Calculated properties

Calculations on the F-43m phase of ZnTe with N-for-Te substitution at 6.25% of the Te positions (doping level 1.1×10²¹ cm⁻³) (neutral dopants in a periodic supercell, lattice constants fixed at the undoped r2SCAN+rVV10 values, without SOC) with DFT-r2SCAN (remark: not checked against measurements) yield a dopant-induced VB edge shift (host-core reference) of -0.030 eV, an unfolded spectral weight of the valence band maximum of 89 %, a nitrogen character of the valence band edge of 2.7 %, a CBM shift upon doping, with host-core alignment of -0.593 eV, an unfolded spectral weight of the conduction band minimum of 74 % and a fraction of the conduction band edge state on nitrogen of 6.2 %. Calculations on a Zn atom (bonded to 4 O; 3.66 Å from the defect) at an O vacancy holding one H (charge -1; as H on metal; the missing O was bonded to 1 Ga and 3 Zn; nearest metals Zn at 1.5 Å, Ga at 1.7 Å, Zn at 2.0 Å, Zn at 2.3 Å and Ga at 3.4 Å) in non-crystalline In–Ga–Zn oxide with [In]:[Ga]:[Zn] = 1:3:6 with DFT-r2SCAN (remark: not checked against measurements; a learned potential made the glass; metals trap two of the electrons, and in HSE06 such forms are almost never as stable as charge +1; without the cell's charged background, about 0.2 eV higher per unit of positive charge; with the core hole its sign may differ) yield an initial-state ΔBE(Zn 1s) vs. the Zn mean in the defect-free film of -0.22 eV and a Zn 1s binding energy shift in the initial-state approximation, relative to the same atom without the defect of -0.23 eV. With DFT-HSE06, we obtain for the Hf-S pair (HfSi–SO) in low quartz (silicon dioxide) (charge +3, spin 1/2, about C1 symmetry, nucleus: O with 1 Si at 1.66 Å and 1 Hf at 1.89 Å, 2.93 Å from the atom with the most spin) a l = 1 component of the spin population in the atom's PAW sphere of 0.011 electrons. Calculations on the reaction HCOOH* → HCO* + OH* on Ru(0001) precovered with 1.3 cod per nm² (1.59 nm² cell, cod: 1,5-cyclooctadiene) with r2SCAN+rVV10//rev-vdW-DF2 (remark: the same calculation in rev-vdW-DF2 missed its lab check on clean surfaces' barriers; the clean surface's cell may differ in width) yield a coverage-induced shift of the transition-state energy from its clean-surface value, both relative to the gas phase of 0.04 eV. With CCSD(T)//ωB97X-D3(BJ) (ωB97X-V for some structures), we obtain for the exchange reaction ReCl5(g) + Zn(C2H5)2(g) → Re(C2H5)Cl4(g) + Zn(C2H5)Cl(g) (remark: not checked against measurements; strong spin-orbit coupling is left out) a 298 K reaction enthalpy of -122.0 kJ mol⁻¹. Calculations on the third transition state in the aqueous cleavage of the Si-O bond of SiF3-OAl(OH)2(H2O) (a cluster model of a silicate of Al) by water (helped by H3PO4) (3 further explicit waters, etchant at 1 mol/L, associative path; at this point: H transfer) with B3LYP-D4/C-PCM yield a Si(central)–O(leaving) bond length of 1.795 Å and an imaginary frequency magnitude of 680 1/cm. Calculations on HfO2:(Mg,Ta) in the polar Pca2₁ phase, on 3.12% and 6.25% of cation sites respectively (stress-free, one Hf29Ta2MgO64 SQS, monodomain, 1 = long axis, 3 = polarization direction with fluorite as the nonpolar reference) with DFT-r2SCAN (remark: not checked against measurements) yield a stiffness coefficient C44 of 94 GPa, a stiffness coefficient C55 of 89 GPa and a stiffness coefficient C66 of 131 GPa. Calculations on oxygen atom transfer between Pt(CH3)2(CO)2 and N2O to give PtO(CH3)2(CO)2 and N2 in the gas phase with transition-state theory with Eckart tunneling on ωB97M-V//ωB97X-D3(BJ) (remark: this method missed its lab check on rates; a far lower saddle may exist) yield a decadic logarithm of the reaction rate constant in cm³ per molecule per second at 100 °C in the high-pressure limit of -42.9, a decadic logarithm of the reaction rate constant in cm³ per molecule per second at 200 °C in the high-pressure limit of -36.5, a decadic logarithm of the reaction rate constant in cm³ per molecule per second at 300 °C in the high-pressure limit of -32.3 and a decadic logarithm of the reaction rate constant in cm³ per molecule per second at 400 °C in the high-pressure limit of -29.4. Calculations on Ir(EtCp)(chd) adsorbed on Ir(111) precovered with 3.7 NH per nm² (1.61 nm² cell, chd: 1,3-cyclohexadiene) with RPBE//rev-vdW-DF2 (remark: the same calculation in rev-vdW-DF2 missed its lab check on clean surfaces; the layer has a lower arrangement that the search missed; the search may have missed a lower arrangement of the layer) yield an adsorption energy E_ads (negative = bound) of 0.25 eV. Calculations on the Ag-N pair (AgZn–NO) in wurtzite zinc(II) oxide (charge -1, spin 1/2, about C3v symmetry, nucleus: N with 3 Zn at 1.92 Å and 1 Ag at 2.14 Å, part of the defect and with the most spin) with DFT-HSE06 yield an isotropic hyperfine parameter A_iso of ¹⁴N of 21.3 MHz, a dipolar hyperfine coupling T of ¹⁴N (A∥ = A_iso + 2T) of 27.2 MHz, a quadrupolar coupling constant CQ for nitrogen-14 of 4.54 MHz, a ηQ of 0.00, a spin density integrated over the atom's Voronoi cell of 0.581 electrons and a s-orbital spin population in the atom's PAW sphere of 0.015 electrons. Calculations on the reaction HfCp(NH)Cl* → Hf(NH)Cl* + (Cp)* on Hf/N-terminated HfN(100) with RPBE//rev-vdW-DF2 (remark: this method puts whole depositions too far uphill) yield a reaction energy with each species adsorbed separately of 0.64 eV. With DFT-r2SCAN, we obtain for an In atom (bonded to 5 O; 2.30 Å from the defect) at an O vacancy holding one H (charge +1; as H on metal; the missing O was bonded to 1 In and 2 Zn; nearest metals Zn at 1.9 Å, Zn at 2.0 Å, In at 2.3 Å, Zn at 2.8 Å and Zn at 3.1 Å) in non-crystalline In–Ga–Zn oxide with [In]:[Ga]:[Zn] = 5:1:6 (remark: not checked against measurements; a learned potential made the glass; includes a lasting rearrangement of the glass; without the cell's charged background, about 0.2 eV higher per unit of positive charge; with the core hole its sign may differ) an initial-state ΔBE(In 1s) vs. the In mean in the defect-free film of -0.09 eV and an In 1s binding energy shift in the initial-state approximation, relative to the same atom without the defect of 0.01 eV.